Calculations on a ferroelectric Pca2_1 Hf₀.₅Zr₀.₅O₂(001) film sandwiched between Ti-terminated TiN(111) electrodes under short-circuit conditions (8-cation-layer single-domain film, chemically ordered alloy, rock-salt TiN electrodes strained to match it, abrupt interfaces, polarization relative to cubic fluorite, F-enriched top interface (1/2 atom added per outermost cation), polarized toward the bottom electrode) with PBEsol on r2SCAN+rVV10 geometries (remark: not checked against measurements) yield an out-of-plane electric field in the film (negative if it opposes the polarization) of -1.4 MV/cm.